HSE06 + spin-orbit coupling predicts that conduction electrons in CaGeF6 (Fm-3m) has a thermopower S with 1e+18 carriers/cm³ at 600 K of -527 uV/K, a thermopower S with 1e+19 carriers/cm³ at 600 K of -330 uV/K, a thermopower S with 1e+20 carriers/cm³ at 600 K of -149 uV/K and a thermopower S with 1e+21 carriers/cm³ at 600 K of -40 uV/K.